DFT results

According to r2SCAN, MnFeB3(0 0 1) (Cmcm, #63) (8.8 Å thick film) has an electronic density of states near the Fermi level (within about 0.2 eV) of 0.338 states/eV per atom, a spin polarization near the Fermi level of -32.70 % and a largest single-site spin moment (m_max) of 2.938 μ_B.
According to r2SCAN, MnSn4Te4Se (I4) has a mean atomic volume of 30.3 Å^3/atom.
At the HSE06 level, Ir4ZnSn7 (Amm2) (middle pair) (remark: doubtful: it includes the strain energy of another functional's geometry) shows an energy change ΔE on forming the pair from isolated defects of -0.021 eV.
According to PET-OMat-S (machine-learned potential), MnPdAl2(1 1 0) (P4/mmm, #123) (4.0 Å thick film) has a surface energy γ of 1.46 J/m2.
According to HISS, La substituting for Sc (8-fold site) in Sc4AgZnGa2 (R-3m) (1 in 16) has an electronic density of states near the Fermi level (within about 0.4 eV) of 0.474 states/eV per atom.
At the r2SCAN level, a Hf-for-Ca substitution in grossite CA2 (substitution level 1/4) (remark: doubtful: the moment doesn't fit the electron count, so bands are partly filled on this k-mesh) shows a net spin magnetization integrated over the cell of 0.896 μ_B and a largest single-site spin moment (m_max) of 0.383 μ_B.
At the HSE06 level, Mo3Ge2Si4(1 0 1) (I4/mmm, #139) (9.6 Å thick film) shows a work function φ of 4.67 eV.
According to PBEsol, the (001) surface of beta-PbO2 (P42/mnm) (8.5 Å film) has a surface energy γ of 1.32 J/m2.
At the r2SCAN level, Ta substituting for Sc (next to 2 In, 2 Mg and 8 Sc) in MgSc6In (P4/mmm) (1 in 24) shows a unit-cell edge length a of 4.522 Å, a cell length c of 9.124 Å, an average distance from the dopant site to its 12 nearest neighbors of 3.117 Å and a relative variation of the volume per atom of -1.455 %.
At the BEEF-vdW level, a Hf-for-Mo substitution (next to 6 Mo, 4 Nb and 4 Ti) in Ti2NbMo3 (C2, #5) (substitution level 1/12) shows an electronic density of states near the Fermi level (within about 0.4 eV) of 1.057 states/eV per atom.
At the HSE06 level, wurtzite-stannite copper zinc tin sulfide (remark: doubtful) shows a theoretical maximum bandgap in the neighbourhood of the Fermi energy of 1.228 eV.
At the r2SCAN level, Rh2Sn3Pb (Fmm2) shows a mean atomic volume of 20.3 Å^3/atom.
According to r2SCAN, In4GaTe3Se2(11-20) (R-3m, #166) (4.2 Å thick film) has an electronic density of states near the Fermi level (within about 0.2 eV) of 0.139 states/eV per atom.
According to r²SCAN+SOC, LaPdGa2Si (Imm2, #44) has a ΔEf of -0.78 eV/atom.
According to r2SCAN, a sheet of Mo2STe3 (C2/m) (1 layer) (remark: doubtful: it includes the strain energy of another functional's geometry) has a ΔEf of -0.43 eV/atom.
At the LDA level, Zn10S2TeSe7 (P1) (far pair) (remark: doubtful: it includes the strain energy of another functional's geometry) shows an energy change ΔE on forming the pair from isolated defects of -0.035 eV.
At the WC level, the (010) surface of Pb5SSe2Te2 (C2/m) (8.8 Å film) shows a conduction band minimum below the vacuum level of 3.50 eV.
According to r²SCAN+rVV10, a Co-for-Cu substitution in CaNi3CuB (P6/mmm, #191) (substitution level 1/6) has a substitution energy of 0.75 eV.
At the PBEsol level, a neutral missing Zn atom in CaZn (Cmcm, #63) (supercell size: 24 atoms) shows an electronic density of states near the Fermi level (within about 0.4 eV) of 0.789 states/eV per atom.
According to r²SCAN+rVV10+SOC, Ta3Ti2VC6 (P-1, #2) has an electronic density of states near the Fermi level (within about 0.4 eV) of 0.344 states/eV per atom.
According to PBEsol, RaSr2F6 (I4/mmm, #139) has a mean atomic volume of 17.6 Å^3/atom.
According to r2SCAN, a (100) slab of TiCo4Ge6 (approximately 9 Å thick, indexed in the ordered unit cell, with Ir on the outermost Co sites) has a work function φ of 4.90 eV.
At the r2SCAN level, Cu2HfS2Se(0 0 1) (C2/m, #12) (6.6 Å thick film) shows a theoretical direct gap Eg,dir of 0.770 eV.
At the r2SCAN level, Co2Ni5RuGe2Si6 (P1, #1) shows a mean atomic volume of 11.6 Å^3/atom.
At the DD-RSH-CAM level, BaAs2Te2Se6 (P-1) shows a theoretical maximum bandgap in the neighbourhood of the Fermi energy of 0.936 eV and a theoretical energy separation between the highest filled and lowest empty states of 0.936 eV.
According to PBEsol+DMFT, the (001) surface of MnSe2O5 (C2/c) (7.6 Å film) has a theoretical VBM–CBM gap of 3.63 eV.
At the PBEsol level, ZrNb7Ni (Imm2, #44) shows a theoretical VBM–CBM gap of 0.00 eV.
At the SOGGA level, La6BiSe5 (C2/m, #12) shows an electronic density of states near the Fermi level (within about 0.4 eV) of 0.578 states/eV per atom.
At the PBEsol level, a (100) film of CsRbCaCl4 (about 8 Å thick) shows an ionisation energy of 5.96 eV.
At the PBEsol level, Ca5AuSi2 (Fmmm, #69) (remark: doubtful: the average over energy may be far from the value at the Fermi level itself, and can even change the other way) shows an electronic density of states near the Fermi level (within about 0.4 eV) of 0.586 states/eV per atom.
According to HSE06, a neutral Ge antisite on the Zr site (site 1 of 2) in Zr2TiGeO8 (Cmm2, #35) (supercell size: 24 atoms) has a mean outward displacement of first-shell atoms from the defect site of -0.131 Å and a largest atomic shift in the host crystal of 0.198 Å.
According to r2SCAN, BaW2O6 (P-31m, #162) has a mean atomic volume of 15.5 Å^3/atom.